First-principles data

4-atom Sb nanocluster on the (101) face of α-cristobalite SiO2 carrying 2.4 Me3SiO groups/nm² and 2.4 OH groups/nm², unreacted with the surface by rev-vdW-DF2 (remark: the same calculation in r2SCAN+rVV10 missed its lab check; may include a change of the surface itself; the flat form isn't level) → energy of the heaped or upright form less the flat-lying form -1.81 eV